Computed values

Compound	Case	Theory	Remark	net Pt atom uptake per ALD cycle at 100 °C [atoms/nm²]	net Si atom uptake per ALD cycle at 100 °C [atoms/nm²]
thermally activated ALD of PtSi using Pt(CH₂CHCH₂)₂/SiH₃N(CH₃)₂ cycles on PtSi(011) terminated by silicon (cell edges b < a < c)	doses: 10 Pa for 2 s then 100 Pa for 10 s, with 5 s purges	a mean-field microkinetic model on rev-vdW-DF2 (worse than guessing on published processes)	this model missed its lab check; growth from the precursor alone may be false; the model has no sink for the precursor's carbon, so any that stays limits growth; saturation is unsure, as dense layers rebuild the surface; self-limited growth, with solid SiC favoured	3.1	3.1